Computed values

* ThRuSi3 in I4mm, neutral Ru-on-Th antisite, 25-atom cell, from the pure elements: PET-OMat-S (machine-learned potential) defect formation energy 4.3 eV
* Na2LiRhH6 in P-3m1, neutral Li-on-Na antisite, 60-atom cell, from the pure elements: SevenNet-l3i5+D3(BJ) (machine-learned potential) defect formation energy -0.1 eV
* barium manganese niobate in P-3m1, neutral oxygen vacancy (VO) (next to 2 Nb), 30-atom cell, from the pure elements: r2SCAN defect formation energy 6.4 eV
* NaBaHgBi in F-43m, neutral barium interstitial (Ba_i), 32-atom cell, from the pure elements: HSE06 (remark: doubtful: it includes the strain energy of another functional's geometry) defect formation energy 1.0 eV
* cadmium tin arsenide in P-4m2, neutral cadmium vacancy (VCd), 32-atom cell, from the pure elements: r2SCAN (remark: doubtful) defect formation energy 2.0 eV
* Mn2CoPd2Ni3 in Pmm2, neutral manganese vacancy (VMn) (next to 2 Co, 4 Ni and 6 Pd), 32-atom cell, from the pure elements: r2SCAN defect formation energy 2.4 eV
* Ca2ScAg3 in P4/mmm, neutral silver vacancy (VAg) (13-fold site), 24-atom cell, from the pure elements: HSE06 (remark: doubtful: it includes the strain energy of another functional's geometry) defect formation energy 1.3 eV
* BaSr2Mg in C2/m, neutral strontium on the barium site (SrBa), 32-atom cell, from the pure elements: HSE06 (remark: doubtful: it includes the strain energy of another functional's geometry) defect formation energy 0.1 eV
* KLaO2 in P6_3/mmc, neutral oxygen vacancy (VO), 32-atom cell, from the pure elements: SCAN+rVV10 (remark: doubtful: it includes the strain energy of another functional's geometry) defect formation energy 7.0 eV
* Hf3Pd4Bi2Sb2 in Fmm2, neutral palladium vacancy (VPd), 33-atom cell, from the pure elements: PBEsol defect formation energy 1.9 eV
* La6AlBi in P4/mmm, neutral lanthanum vacancy (VLa) (next to 4 Bi and 8 La), 32-atom cell, from the pure elements: r2SCAN defect formation energy 1.0 eV
* Pt6Zn8Al in R-3, neutral carbon at an interstitial site (C_i), 30-atom cell, from the pure elements: PBEsol defect formation energy 2.7 eV
* Ga3Al4P3Sb4 in Cm, neutral Ga vacancy (next to 4 Sb), 42-atom cell, from the pure elements: LDA (remark: doubtful: it includes the strain energy of another functional's geometry) defect formation energy 2.3 eV
* CdZn5S3Se3 in R3, neutral sulfur vacancy (VS) (site 1 of 3), 24-atom cell, from the pure elements: PBEsol defect formation energy 3.7 eV
* Ti3NbC2N2 in Cmmm, neutral C vacancy, 32-atom cell, from the pure elements: r2SCAN defect formation energy 0.8 eV
* Hf2Se3Te in P3m1, neutral selenium vacancy (VSe) (site 4 of 6), 36-atom cell, from the pure elements: r2SCAN+D3(BJ) defect formation energy 4.3 eV
* antiperovskite Sm3AlC, neutral carbon vacancy (VC), 40-atom cell, from the pure elements: PBEsol defect formation energy -1.0 eV
* La5Pd2Au in I4/mcm, neutral palladium on the gold site (PdAu), 32-atom cell, from the pure elements: mBEEF (remark: doubtful: it includes the strain energy of another functional's geometry) defect formation energy 0.3 eV
* Co3GaAl3 in R-3m, neutral aluminum on the gallium site (AlGa), 28-atom cell, from the pure elements: HSE06 (remark: doubtful: it includes the strain energy of another functional's geometry) defect formation energy -0.4 eV
* double perovskite Ba2LiOsO6, neutral lithium vacancy (VLi), 40-atom cell, from the pure elements: AM05 (remark: doubtful: it includes the strain energy of another functional's geometry) defect formation energy 3.5 eV
* LaCu3Ga4 in P4/mmm, neutral hydrogen at an interstitial site (H_i), 32-atom cell, from the pure elements: HSE06 (remark: doubtful: it includes the strain energy of another functional's geometry) defect formation energy -0.2 eV
* Sc3SiS2 in Immm, neutral hydrogen at an interstitial site (H_i), 30-atom cell, from the pure elements: SevenNet-l3i5 (machine-learned potential) defect formation energy 0.4 eV
* Y2MnNi4P3 in P-4m2, neutral phosphorus vacancy (VP) (4-fold site), 40-atom cell, from the pure elements: PBEsol defect formation energy 4.3 eV
* PtSeTe in P2_1/m, neutral platinum on the selenium site (PtSe), 24-atom cell, from the pure elements: PET-MAD-S 1.6 (machine-learned potential) (remark: doubtful: it relaxed to a cell whose proportions differ from the given one's by over 8%) defect formation energy 1.6 eV